DFT results

## Ta3B4 (Immm, orthorhombic)
DFT (PBEsol) results
remark: not checked against measurements
resistivity–mean free path product for transport along a, constant-λ approximation: 8.74 ×10⁻¹⁶ Ω m²
resistivity–mean free path product for transport along b, constant-λ approximation: 10.6 ×10⁻¹⁶ Ω m²
ρ₀λ product along c (constant mean free path approximation): 12.4 ×10⁻¹⁶ Ω m²
orientation-averaged ρ₀λ figure of merit in the constant-mean-free-path approximation: 10.4 ×10⁻¹⁶ Ω m²

## Sc3OsC4 (Immm, orthorhombic)
r2SCAN + spin-orbit coupling results
remark: not checked against measurements; the phonons aren't converged; the lattice has imaginary phonons at 295 K in one or more functionals
resistivity–mean free path product for transport along a, constant-λ approximation: 28.1 ×10⁻¹⁶ Ω m²
resistivity–mean free path product for transport along b, constant-λ approximation: 9.39 ×10⁻¹⁶ Ω m²
ρ₀λ product along c (constant mean free path approximation): 53.2 ×10⁻¹⁶ Ω m²
orientation-averaged ρ₀λ figure of merit in the constant-mean-free-path approximation: 18.6 ×10⁻¹⁶ Ω m²